Formula  Symmetry  Functional  Remark  Result
CsBaIrH6  F-43m, No. 216  AK13  doubtful  harmonic mean of the directional hole effective masses 8.259 m0
SnGeSeTe  P2_1/m, No. 11  AK13  -  harmonic mean of the directional hole effective masses 0.312 m0
InAl4P5  I-4, No. 82  PBEsol+D3  -  harmonic mean of the directional hole effective masses 0.322 m0
AlB4P3As2  R3m, No. 160  r²SCAN  -  harmonic mean of the directional hole effective masses 0.366 m0
LiICl2  R-3m, No. 166  r²SCAN  doubtful: it relaxed to a cell whose proportions differ from the given one's by over 8%  harmonic mean of the directional hole effective masses 1.663 m0
YSc4InN6  P-3m1, No. 164  r2SCAN-L  -  harmonic mean of the directional hole effective masses 0.429 m0
Cd3Zn5S8  P3m1, No. 156  r²SCAN  -  harmonic mean of the directional hole effective masses 0.621 m0
K2Zn2STe2  C2/m, No. 12  TASK  -  harmonic mean of the directional hole effective masses 0.611 m0
Sr2ZnTe2F2  P-4m2, No. 115  TM  doubtful  harmonic mean of the directional hole effective masses 0.603 m0
RbBa2O6At  R-3, No. 148  r²SCAN  -  harmonic mean of the directional hole effective masses 2.072 m0
Al4PAs2Sb  P-4m2, No. 115  PBEsol  doubtful  harmonic mean of the directional hole effective masses 0.250 m0
La3YSc4S12  Pm, No. 6  MS0  -  harmonic mean of the directional hole effective masses 0.539 m0
lithium yttrium tetrafluoride  P4/mmm, No. 123  PBEsol  -  harmonic mean of the directional hole effective masses 2.367 m0
Ca2AlIn3O8  Pm, No. 6  r²SCAN  -  harmonic mean of the directional hole effective masses 2.189 m0; max. Γ phonon freq. (computed cell) 682.2 cm-1
Cs4BeSb2  R-3m  v2-sregTM  -  harmonic mean of the directional hole effective masses 1.412 m0
Cs2SnCl4Br2  I4/mmm  LDA  doubtful  harmonic mean of the directional hole effective masses 1.076 m0
K2CdSnO4  I-4, No. 82  LDA  -  harmonic mean of the directional hole effective masses 1.483 m0
GaSc3InN5  Imm2, No. 44  PBEsol  doubtful  harmonic mean of the directional hole effective masses 0.453 m0
GaNbO4  I-4  PBEsol  doubtful  harmonic mean of the directional hole effective masses 3.825 m0; c11 82.79 GPa; c12 35.58 GPa; c13 51.74 GPa; c33 76.00 GPa; Poisson's ratio (Voigt–Reuss–Hill average) 0.368
La4O4BrClI2  I4mm, No. 107  MS2  doubtful  harmonic mean of the directional hole effective masses 0.837 m0
HgAl4As4Se  R3m, No. 160  SCAN+rVV10  -  harmonic mean of the directional hole effective masses 0.322 m0
CuZn2AlS4  I-42m, No. 121  r2SCAN+D3(BJ)  -  harmonic mean of the directional hole effective masses 0.762 m0
NaSc2BiO6  R3, No. 146  LAK  doubtful  harmonic mean of the directional hole effective masses 4.764 m0
InAl7As5Sb3  R3m  r²SCAN  -  harmonic mean of the directional hole effective masses 0.232 m0
In2GaAlSb4  Pmm2  TASK  -  harmonic mean of the directional hole effective masses 0.117 m0
AgCuScAlS4  I-4, No. 82  r2SCAN+D3(BJ)  -  harmonic mean of the directional hole effective masses 1.457 m0; max. Γ phonon freq. (computed cell) 429.6 cm-1; mixing energy relative to AgCuAl2S4 and AgCuSc2S4 in the I-42m structure -6.324 meV per atom
Mg3HgO4  Cmmm  r²SCAN  doubtful  harmonic mean of the directional hole effective masses 1.121 m0
K3Tl2InO6  C2/m, No. 12  r2SCAN+D3(BJ)-ATM  doubtful  harmonic mean of the directional hole effective masses 1.761 m0
SrSnS2  R-3m, No. 166  GLLB-SC  -  harmonic mean of the directional hole effective masses 0.443 m0
Sr2ZnO2Cl2  I4/mmm, No. 139  PBEsol  -  harmonic mean of the directional hole effective masses 0.711 m0; Hill-averaged shear modulus GH 35.15 GPa; E_VRH 89.33 GPa; c11 133.1 GPa; c12 82.82 GPa
K4InI3Br2  C2/m, No. 12  PBEsol  doubtful  harmonic mean of the directional hole effective masses 0.534 m0
SnGe2N4  Imma, No. 74  r²SCAN  -  harmonic mean of the directional hole effective masses 0.718 m0